First-principles data

## Ta2CN (P-6m2)
vdW-DF-C09 results
density of states N(E) averaged over approximately EF ± 0.4 eV: 0.505 states/eV per atom

## yttrium indium nitride Y2InN (Cmcm)
DFT-PBEsol results
density of states N(E) averaged over approximately EF ± 0.2 eV: 0.653 states/eV per atom
VRH shear modulus G: 61.59 GPa
isotropic Young's modulus in the Voigt–Reuss–Hill (VRH) scheme: 151.2 GPa
Poisson's ratio from the Hill-averaged bulk and shear moduli: 0.228
polycrystalline longitudinal sound velocity: 5.213 km s⁻¹
transverse acoustic velocity vT in polycrystalline form: 3.096 km s⁻¹

## Au-Cu compound Au6Cu5 (Immm), gold-site zinc (Zn_Au) (next to 5 Au and 6 Cu), 1 in 18
r2SCAN+SOC results
density of states N(E) averaged over approximately EF ± 0.4 eV: 0.286 states/eV per atom

## In2Al2N3P (Pm), neutral nitrogen vacancy (V_N) (site 1 of 3), under -2.4% of biaxial strain in the (001) plane (on the ordered crystal's own axes), 32-atom cell
optB88-vdW results
computed largest eigenvalue gap in the neighborhood of the Fermi level: 0.757 eV
computed energy gap between occupied and unoccupied states: 0.000 eV

## sodium aluminum selenide NaAlSe2 (C2/c)
HSEsol results
computed minimum vertical band gap: 3.477 eV

## Hf-Ti-Ni compound Hf2TiNi (P4/mmm), (110) surface plane, 11.0 Å film
DFT-r2SCAN results
surface energy σ: 1.77 J m⁻²

## orthorhombic GdTiO3, (001) surface plane, 8.0 Å film
DFT-PBEsol results
net magnetic moment μ: 1.47 Bohr magnetons per atom

## calcium gold arsenide CaAuAs (P63mc), (11-20) surface plane, 6.6 Å film
TM results
VBM depth below vacuum: 4.51 eV